First-principles data

With SOGGA, we obtain for CaPdCuZn (space group #160) an electronic DOS in a window of about ±0.2 eV centered on the Fermi energy of 0.412 states/eV per atom and an average band velocity magnitude at E$_F$ of 7.649 10⁵ m/s.

With MS-PBEl, we obtain for BaAgSb (space group P-6m2) an electronic DOS in a window of about ±0.2 eV centered on the Fermi energy of 0.154 states/eV per atom and an average band velocity magnitude at E$_F$ of 2.042 10⁵ m/s.

With r2SCAN meta-GGA, we obtain for CdY$_2$Ag (space group #123) (ε$_{biax}$ = -1.2% in the (001) plane) an electronic DOS in a window of about ±0.2 eV centered on the Fermi energy of 0.751 states/eV per atom, an average band velocity magnitude at E$_F$ of 3.762 10⁵ m/s, a strain energy of 1.210 meV atom⁻¹ and an avg. in-plane stress (+ = tension) of -0.637 GPa.

Calculations on ZrHfZn (space group #107) (in the unit cell of ZrTiZn) with r2SCAN meta-GGA yield an electronic DOS in a window of about ±0.2 eV centered on the Fermi energy of 0.776 states/eV per atom and an average band velocity magnitude at E$_F$ of 3.820 10⁵ m/s.

Calculations on TiMo$_4$AlC$_2$ (space group #187) (in the unit cell of TiNb$_4$AlC$_2$) with optB86b-vdW yield an electronic DOS in a window of about ±0.2 eV centered on the Fermi energy of 0.755 states/eV per atom.

With optB88-vdW, we obtain for Ti$_2$TaAl$_3$ (space group #10) an electronic DOS in a window of about ±0.2 eV centered on the Fermi energy of 0.666 states/eV per atom.

With BLYP, we obtain for Hf$_4$NiZn (space group #65) an electronic DOS in a window of about ±0.2 eV centered on the Fermi energy of 0.557 states/eV per atom.

Calculations on L10 AuCu (space group #123) (uniaxial [110] strain of +2%) with TPSS yield an electronic DOS in a window of about ±0.2 eV centered on the Fermi energy of 0.298 states/eV per atom, an average band velocity magnitude at E$_F$ of 10.10 10⁵ m/s, a strain energy of 0.706 meV atom⁻¹ and a uniaxial stress (+ tensile, − compressive) of -0.558 GPa.

With HSE06 hybrid DFT, we obtain for TaZrSi (space group #69) an electronic DOS in a window of about ±0.2 eV centered on the Fermi energy of 0.437 states/eV per atom.

Calculations on L21 MnFe$_2$Si (+2.4% [110]/[001] shear strain) with GGA-PBEsol yield an electronic DOS in a window of about ±0.2 eV centered on the Fermi energy of 0.996 states/eV per atom, an average band velocity magnitude at E$_F$ of 1.338 10⁵ m/s, a spin polarisation near the Fermi level of 98.09 %, a maximum site-projected spin moment of 2.405 μB, a strain energy of 3.507 meV atom⁻¹ and a τ$_{shear}$ of 4.452 GPa.

With HSE06 hybrid DFT, we obtain for Pd$_8$Te (space group #139) (uniaxial ε_[001] = +2%, ε$_⊥$ = 0) an electronic DOS in a window of about ±0.2 eV centered on the Fermi energy of 0.578 states/eV per atom, a strain energy of 3.631 meV atom⁻¹ and a uniaxial stress (+ tensile, − compressive) of 3.688 GPa.

Calculations on Cr3Si-type V$_3$Ni with GGA-PBEsol yield an electronic DOS in a window of about ±0.2 eV centered on the Fermi energy of 1.479 states/eV per atom, a Voigt–Reuss–Hill shear modulus of 103.7 GPa, an E$_{VRH}$ of 268.7 GPa, a stiffness matrix element C11 of 406.2 GPa, a stiffness matrix element C12 of 125.0 GPa and a stiffness matrix element C44 of 84.46 GPa.

Calculations on YAu$_5$ (space group #189) with r2SCAN meta-GGA (remark: doubtful: the average over energy may be far from the value at the Fermi level itself, and can even change the other way) yield an electronic DOS in a window of about ±0.2 eV centered on the Fermi energy of 0.425 states/eV per atom.

With r2SCAN meta-GGA, we obtain for RuPb (space group #221) (remark: doubtful) an electronic DOS in a window of about ±0.2 eV centered on the Fermi energy of 0.249 states/eV per atom.

With vdW-DF2, we obtain for CrIrS (space group #63) an electronic DOS in a window of about ±0.2 eV centered on the Fermi energy of 0.599 states/eV per atom.

With HSEsol, we obtain for Ag$_2$In$_3$ (space group #164) an electronic DOS in a window of about ±0.2 eV centered on the Fermi energy of 0.323 states/eV per atom.

Calculations on CaIrMnSi$_2$ (space group #119) with N12 yield an electronic DOS in a window of about ±0.2 eV centered on the Fermi energy of 0.621 states/eV per atom, a spin polarisation near the Fermi level of -44.99 % and a maximum site-projected spin moment of 2.185 μB.

With HISS+SOC, we obtain for TiSe (space group #187) an electronic DOS in a window of about ±0.2 eV centered on the Fermi energy of 0.106 states/eV per atom.

With WC, we obtain for BaPd$_2$As$_2$ (space group #123) an electronic DOS in a window of about ±0.2 eV centered on the Fermi energy of 0.471 states/eV per atom.

With optB88-vdW, we obtain for HfZrNi$_4$B$_4$ (space group #65) an electronic DOS in a window of about ±0.2 eV centered on the Fermi energy of 0.552 states/eV per atom.

With optB88-vdW, we obtain for TiAgCuSn (space group F-43m) an electronic DOS in a window of about ±0.2 eV centered on the Fermi energy of 0.972 states/eV per atom and an average band velocity magnitude at E$_F$ of 2.361 10⁵ m/s.

Calculations on MgNiCuZn (space group #216) (under an applied pressure of 10 GPa) with TM yield an electronic DOS in a window of about ±0.2 eV centered on the Fermi energy of 0.394 states/eV per atom and an average band velocity magnitude at E$_F$ of 8.071 10⁵ m/s.

Calculations on W4SiC2P (space group P-6m2) (on the lattice of Nb4SiC2P) with r2SCAN meta-GGA yield an electronic DOS in a window of about ±0.2 eV centered on the Fermi energy of 0.518 states/eV per atom.

With DFT-LDA, we obtain for Na$_2$MoBr$_6$ (space group #148) (uniaxial [11-20] strain of -1.5%) an electronic DOS in a window of about ±0.2 eV centered on the Fermi energy of 0.616 states/eV per atom, a spin polarisation near the Fermi level of 100 % and a maximum site-projected spin moment of 1.665 μB.